DFT results

Within DFT (r2SCAN), thiospinel MgZr2S4 is found to have an atomic volume of 22 A^3/atom.